Computed values

tetragonal Ta3W4 in I4/mmm, (101) surface, 9.5 Å thick
functional: HSE06 hybrid DFT
density of states within about 0.2 eV of the Fermi level: 0.698 states/eV per atom

tetragonal CdHgS4Zn2 in P-42m, neutral Vac_Hg center, 32-atom supercell, elemental reference states
functional: r2SCAN meta-GGA
defect formation energy: 2.94 eV

Ti3TaC in C2/m, O substituting for C, 1 in 6
functional: vdW-DF2
remark: doubtful: it includes the strain energy of another functional's geometry
substitution energy: -4.02 eV

tetragonal FeMo3V4 in P4/mmm, neutral Va_V center (8-fold site), 32-atom supercell, elemental reference states
functional: r2SCAN meta-GGA
remark: doubtful
defect formation energy: 3.90 eV

Li2Y2I5Br3 in Cm
functional: HSE06+D3
volume: 35.7 Å³/atom

cubic MoZn4Zr in F-43m, neutral Zn_Zr center, simulation box of 24 atoms
functional: DFT (PBEsol)
density of states within about 0.4 eV of the Fermi level: 0.712 states/eV per atom

La2STe2 in Cmc21, Bi substituting for Te (10-fold site), 1 in 12
functional: r2SCAN meta-GGA
substitution energy: 2.32 eV

rhombohedral BaNiSn2 in R-3m, (11-20) surface, 4.3 Å thick
functional: HSE06 hybrid DFT
work function: 3.17 eV